DFT results

crystal; system; theory; remark; result
decomposition of WOF4* to WF4* + O* over silicon-terminated tetragonal WSi2(112) with preadsorbed chlorine (6.4 atoms/nm²); 1.24 nm² cell; rev-vdW-DF2; "this method missed its lab check on clean surfaces' barriers; the surface itself rearranges; the layer has a lower arrangement that the search missed; the saddle has no imaginary mode on a rigid slab; may include a further rebuilding of the surface"; ETS − EIS, with the adsorbed reactant as initial state 1.81 eV
H loss from cyclo[CH(O)CHCHCH2CHCH]* to the surface, giving cyclo[CH(O)CHCHCHCHCH]* + H*, on Rh(100); -; r²SCAN+rVV10//rev-vdW-DF2; the same calculation in rev-vdW-DF2 missed its lab check; ETS − EIS, with the adsorbed reactant as initial state 0.50 eV
splitting of surface-bound Ni(CH3N(CH2)CH2CH2N(CH3)CH3)Cl2 into NiCl2 and CH3N(CH2)CH2CH2N(CH3)CH3 adsorbates on the aluminum/nickel-terminated (110) face of NiAl; -; RPBE//rev-vdW-DF2; -; ETS − EIS, with the adsorbed reactant as initial state 0.25 eV
NH2NH* → NH2* + NH* on Pt(111); -; rev-vdW-DF2; this method missed its lab check; ETS − EIS, with the adsorbed reactant as initial state 0.95 eV
SiHCl3* → SiHCl2* + Cl* over Si-terminated Mo3Si(110) in the presence of 3.7 N(CH3)2 per nm²; 1.35 nm² cell; optB88-vdW//rev-vdW-DF2; "the same calculation in rev-vdW-DF2 missed its lab check on clean surfaces' barriers; the barrier may be too high, as the path starts above the reactants' lowest state; the search may have missed a lower arrangement of the layer; a lower path may have been missed; DFT didn't follow the whole path"; "ETS − EIS, with the adsorbed reactant as initial state 1.19 eV; transition-state level on the energy profile, with the gas-phase reactant as zero 0.71 eV"
reaction Cu(hfac)(cod)* → Cu(cyclo[CH2CH2CHCHCH2CHCHCH])(hfac)* + H* on Al-terminated θ-CuAl2(001) precovered with 15.9 Al per nm²; 1.83 nm² cell, cod: 1,5-cyclooctadiene, hfac: hexafluoroacetylacetonate; optB88-vdW//rev-vdW-DF2; "the same calculation in rev-vdW-DF2 missed its lab check on clean surfaces' barriers; the surface itself rearranges"; ETS − EIS, with the adsorbed reactant as initial state 1.56 eV
dissociation of adsorbed SiH(CH3)3 to adsorbed SiH(CH3)2 and CH3 on the Mo(110) surface with N(CH3)2 preadsorbed at a coverage of 4.5 nm⁻²; 1.12 nm² cell; optB88-vdW//rev-vdW-DF2; "the same calculation in rev-vdW-DF2 missed its lab check on clean surfaces' barriers; the layer rearranges into a higher form than its reference, and a lower one may exist; the barrier may be too low, as DFT didn't follow the whole path"; "ETS − EIS, with the adsorbed reactant as initial state 2.02 eV; transition-state level on the energy profile, with the gas-phase reactant as zero 1.53 eV"
dissociation of adsorbed Ir(hfac)(CO)2 into adsorbed Ir(CF3C(O)CC(CF3)O)(CO)2 and adsorbed H on Ir(211) carrying 7.7 preadsorbed O atoms per nm²; 1.82 nm² cell, hfac: hexafluoroacetylacetonate; r²SCAN+rVV10//rev-vdW-DF2; "the same calculation in rev-vdW-DF2 missed its lab check on clean surfaces' barriers; the barrier may be far too high, as the path may not begin at the reactant's lowest pose"; "ETS − EIS, with the adsorbed reactant as initial state 2.48 eV; transition-state level on the energy profile, with the gas-phase reactant as zero 0.48 eV"
surface reaction SiCl2N(CH3)2_ads → N(CH3)2_ads + SiCl2_ads on Mo5Si3(110), Si termination; -; rev-vdW-DF2; this method missed its lab check; ETS − EIS, with the adsorbed reactant as initial state 0.60 eV
the reaction CH3CH2OH* → CH3CHOH* + H* on Ru(0001) precovered with 1.3 dmbd per nm²; 1.59 nm² cell, dmbd: 2,3-dimethylbutadiene; rev-vdW-DF2; this method missed its lab check on clean surfaces' barriers; "ETS − EIS, with the adsorbed reactant as initial state 0.75 eV; reverse activation energy relative to the separately adsorbed products 0.90 eV"
the reaction SiH3Cl* → SiH3* + Cl* on Si-terminated C54-TiSi2(111) precovered with 5.9 I per nm²; 1.36 nm² cell; rev-vdW-DF2; "this method missed its lab check on clean surfaces' barriers; the layer has a lower arrangement that the search missed; the surface itself rearranges; the path may rise further; only an estimate, as no saddle converged"; "ETS − EIS, with the adsorbed reactant as initial state 0.58 eV; transition-state level on the energy profile, with the gas-phase reactant as zero 0.25 eV"
the reaction CH3OH* → CH3* + OH* on Co/Si-terminated CoSi2(110); -; rev-vdW-DF2; this method missed its lab check; "ETS − EIS, with the adsorbed reactant as initial state 1.18 eV; transition-state level on the energy profile, with the gas-phase reactant as zero 0.51 eV"
reaction Ti(NH3)CpCl* → Ti(HCl)(NH2)(Cp)* on N/Ti-terminated TiN(100); -; optB88-vdW//rev-vdW-DF2; "the same calculation in rev-vdW-DF2 missed its lab check; the path's real top is probably higher; probably too high; only an estimate, as no saddle converged; the top lies below the separated reactants or products"; ETS − EIS, with the adsorbed reactant as initial state 1.91 eV
reaction Ni(cyclo[CCHCHCHCH])(CH2CHCH2)* → Ni(CH2CHCH2)* + cyclo[CCHCHCHCH]* on Ni/Si-terminated NiSi(010) (axes b < a < c); -; RPBE//rev-vdW-DF2; an adsorbate's ring lies on the surface, and has nearly left its metal; ETS − EIS, with the adsorbed reactant as initial state 0.38 eV
formation of C2H2* and H* from CH2CH* on the Al/Rh-terminated RhAl(110) slab with Al preadsorbed at an areal density of 15.8 nm⁻²; 1.01 nm² cell; RPBE//rev-vdW-DF2; the surface itself rearranges; "ETS − EIS, with the adsorbed reactant as initial state 1.11 eV; reverse activation energy relative to the separately adsorbed products 0.57 eV"
the reaction PH* → H* + P* on Al/Ru-terminated RuAl(110); -; optB88-vdW//rev-vdW-DF2; the same calculation in rev-vdW-DF2 missed its lab check; ETS − EIS, with the adsorbed reactant as initial state 0.32 eV
Al(CH3CH(CH2)CH3)2(C5H5)_ads → Al(CH3CH(CH2)CH3)2_ads + C5H5_ads on the Al-terminated Ni2Al3 (10-11) surface; -; optB88-vdW//rev-vdW-DF2; "the same calculation in rev-vdW-DF2 missed its lab check; an adsorbate's ring lies on the surface, and has nearly left its metal"; ETS − EIS, with the adsorbed reactant as initial state 0.25 eV
reaction HfCp2(NH)Cl* → HfCp2(NH)* + Cl* on Hf/N-terminated HfN(100); -; rev-vdW-DF2; this method missed its lab check; ETS − EIS, with the adsorbed reactant as initial state 0.12 eV
reaction HCl* → Cl* + H* on Si-terminated IrSi(011) (axes b < a < c) precovered with 5.1 OH per nm²; 1.57 nm² cell; r²SCAN+rVV10//rev-vdW-DF2; the same calculation in rev-vdW-DF2 missed its lab check on clean surfaces' barriers; "ETS − EIS, with the adsorbed reactant as initial state 0.15 eV; reverse activation energy relative to the separately adsorbed products 1.03 eV; difference in gas-referenced transition-state energy between the covered and clean surfaces (covered − clean) -0.04 eV"
reaction Al(C2H5)* → Al* + C2H5* on Al-terminated Al3Ti(110) precovered with 10.7 C per nm²; 1.4 nm² cell; RPBE//rev-vdW-DF2; "the surface itself rearranges; the layer has a lower arrangement that the search missed; may include a further rebuilding of the surface"; ETS − EIS, with the adsorbed reactant as initial state 0.81 eV
reaction CoCp(CO)2* → CoCp(CO)* + CO* on Co/Si-terminated CoSi(100) precovered with 5.1 I per nm²; 1.56 nm² cell; optB88-vdW//rev-vdW-DF2; the same calculation in rev-vdW-DF2 missed its lab check on clean surfaces' barriers; "ETS − EIS, with the adsorbed reactant as initial state 0.66 eV; transition-state level on the energy profile, with the gas-phase reactant as zero 0.05 eV; difference in gas-referenced transition-state energy between the covered and clean surfaces (covered − clean) 1.96 eV"
surface reaction SiH3Cl_ad → SiH3_ad + Cl_ad on Si-terminated NbSi2(10-12) in the presence of 16.3 coadsorbed F per nm²; 1.53 nm² cell; r²SCAN+rVV10//rev-vdW-DF2; "the same calculation in rev-vdW-DF2 missed its lab check on clean surfaces' barriers; the surface itself rearranges; an adsorbed state may be short-lived; it may split as it lands; the layer has a lower arrangement that the search missed; the barrier may be too high, as the path starts above the reactants' lowest state; the saddle has no imaginary mode on a rigid slab; the layer rearranges into a higher form than its reference, and a lower one may exist; may include a further rebuilding of the surface"; ETS − EIS, with the adsorbed reactant as initial state 3.47 eV
reaction SiOCH3* → CH3O* + Si* on Si-terminated ZrSi2(021) (axes c < a < b); -; optB88-vdW//rev-vdW-DF2; the same calculation in rev-vdW-DF2 missed its lab check; ETS − EIS, with the adsorbed reactant as initial state 0.98 eV
C–H scission of CpH* to (Cp)* and H* over the Ti5Si3(0001) facet terminated by silicon and titanium; -; optB88-vdW//rev-vdW-DF2; "the same calculation in rev-vdW-DF2 missed its lab check; the program warned about an electronic state"; "ETS − EIS, with the adsorbed reactant as initial state 0.53 eV; transition-state level on the energy profile, with the gas-phase reactant as zero -1.57 eV"